Computed values

orthorhombic zinc oxide (ZnO) (Cmcm) by r²SCAN -> computed band-gap energy 1.28 eV [observed: ZnO (P63mc): band gap = 3.35 eV (300 K)]
orthorhombic zirconium rhodium silicide (Zr3Rh4Si4) (Immm) by r²SCAN -> mean formation energy of a set of vacancies 2.14 eV
triclinic NaLi2Ga4SbTe6 (P1) by derived from HSE06, and from the study of doping limits (r2SCAN, against HSE06's band edges) -> energy difference between the n-type and p-type doping limits 0.80 eV
(10-1)-oriented monoclinic ordered LiTe0.5S1.5 surface (P2_1/c) by r²SCAN -> E_surf 0.24 J/m2
monoclinic zirconium tantalum oxide (ZrTa2O7) (C2/c) by HSEsol -> computed smallest direct band-gap energy Eg,dir 4.94 eV, computed band-gap energy (incl. SOC) 4.86 eV, crystallographic density Dx 7.81 g/cm^3, ΔE vs. competing phases 21 meV per atom
AlAsO4 (P-1), ion: Cu, by: interstitial, directions: 1 by r2SCAN (on a learned potential's structures, which DFT didn't relax again where its forces were small, with any size correction from that potential's own relaxations) -> Em (Cu_i, lowest-barrier path) 2.05 eV
tetragonal Be4AsPI2 (I-42m) by r2SCAN+rVV10 -> magnetic moment per atom 0.00 Bohr magnetons per atom
rhombohedral actinium oxide (Ac2O3) (R-3c), (01-12) slab by HSE06, as a correction to r2SCAN -> HSE06 ionization potential of the most stable surface 4.26 eV, electron affinity (EA) from the HSE06 hybrid functional -0.08 eV
(100)-oriented tetragonal Th2CAs surface (I-42d) by r2SCAN+rVV10 -> E_surf 1.49 J/m2
monoclinic ordered Ba0.5Sr0.5O2 (C2/m) by r²SCAN -> crystallographic density Dx 5.10 g/cm^3, cohesive energy Ec 4.60 eV atom⁻¹
tetragonal barium zinc oxide (BaZn3O4) (I-42m) by r2SCAN+rVV10 -> crystallographic density Dx 6.08 g/cm^3, ΔE vs. competing phases 120 meV per atom, cohesive energy Ec 4.20 eV atom⁻¹
orthorhombic calcium magnesium cobalt oxide (CaMg14CoO16) (Pmmm) by r2SCAN+U -> crystallographic density Dx 3.74 g/cm^3, ΔE vs. competing phases 37 meV per atom
(1110)-oriented tetragonal TiNi6Pt4ZnAl8 surface (P4/mmm) by r²SCAN (remark: on (1 1 10), C next to Ti, H to Pt) -> DFT-r2SCAN energy of side-by-side CH4 dissociation products 0.11 eV
Cs2NiTe2S (P-1) by HSE -> computed band-gap energy 1.61 eV
tetragonal Lu2Hf2ZrC2N3 (I4/mmm) by r²SCAN -> shear modulus of elasticity 180 GPa, Young's modulus of elasticity 426 GPa
orthorhombic radium nickel phosphide (RaNi2P4) (Immm) by r²SCAN -> enthalpy of formation -0.70 eV atom⁻¹
Hf15N16 (P-3m1) by r2SCAN+rVV10 -> crystallographic density Dx 13.16 g/cm^3, ΔE vs. competing phases 38 meV per atom, cohesive energy Ec 7.67 eV atom⁻¹, total density of states (TDOS) at EF 0.24 per eV per atom
monoclinic copper gallium aluminum oxide (Cu7GaAl6O14) (C2/m) by r²SCAN -> magnetic moment per atom 0.00 Bohr magnetons per atom
orthorhombic La3SbO7 (Cmcm), H_i defect by the study of a defect (r2SCAN, against HSE06's band edges) -> defect formation energy E_f (EF at midgap, most favorable chemical potentials) 0.44 eV
Sc15Zr21B4C36 (P4mm), (001) surface by r²SCAN -> E_surf 1.45 J/m2
rhombohedral LuNi3Cu2 intermetallic (R3m), (01-12) slab, no spin by r²SCAN -> E_surf 2.04 J/m2
tetragonal hafnium tantalum molybdenum oxide (HfTaMoO6) (P4_2nm) by r2SCAN+U+rVV10 -> magnetic moment per atom 0.00 Bohr magnetons per atom
monoclinic copper iridium oxide (CuIr15O36) (P2/m) by r²SCAN -> crystallographic density Dx 10.26 g/cm^3, ΔE vs. competing phases 75 meV per atom, cohesive energy Ec 4.88 eV atom⁻¹, total density of states (TDOS) at EF 0.37 per eV per atom
monoclinic WO2 by r2SCAN+U -> shear modulus of elasticity 104 GPa, Young's modulus of elasticity 273 GPa